Simulation summary

DFT (r2SCAN) gives ZrB2P2 [P-6m2] a crystallographic density D_x of 4.38 g/cm3, a formation energy with respect to competing phases of 570 meV per atom, a cohesive energy E_c of 5.29 eV per atom and a total density of states (TDOS) at E_F of 0.14 per eV per atom.
r²SCAN+rVV10 gives Ag2ReCl6 [R-3] a crystallographic density D_x of 5.04 g/cm3, a formation energy with respect to competing phases of -30 meV per atom and a cohesive energy E_c of 3.30 eV per atom.
DFT (r2SCAN) gives Ca4SnBi4 [P3m1] a crystallographic density D_x of 6.09 g/cm3, a formation energy with respect to competing phases of 28 meV per atom, a cohesive energy E_c of 3.11 eV per atom and a total density of states (TDOS) at E_F of 0.07 per eV per atom.
DFT (r2SCAN) predicts that Sr3SnOS4 [Pa-3] has a crystallographic density D_x of 3.98 g/cm3, a formation energy with respect to competing phases of 22 meV per atom and a cohesive energy E_c of 4.61 eV per atom.
r²SCAN+rVV10 predicts that ZnWS4 [I-4] has a crystallographic density D_x of 4.39 g/cm3, a formation energy with respect to competing phases of 247 meV per atom and a cohesive energy E_c of 4.27 eV per atom.
DFT (r2SCAN) gives Y8Ge [P-62m] a crystallographic density D_x of 4.65 g/cm3, a cohesive energy E_c of 4.31 eV per atom and a total density of states (TDOS) at E_F of 0.707 per eV per atom.
DFT (r2SCAN) predicts that ThRe3O3 [Cmme] has a crystallographic density D_x of 14.32 g/cm3, a formation energy with respect to competing phases of 232 meV per atom, a cohesive energy E_c of 7.22 eV per atom and a total density of states (TDOS) at E_F of 0.45 per eV per atom.
r²SCAN+rVV10 predicts that RhZn3Sb3 [P-31m] has a crystallographic density D_x of 7.43 g/cm3, a formation energy with respect to competing phases of 307 meV per atom, a cohesive energy E_c of 2.71 eV per atom and a total density of states (TDOS) at E_F of 0.43 per eV per atom.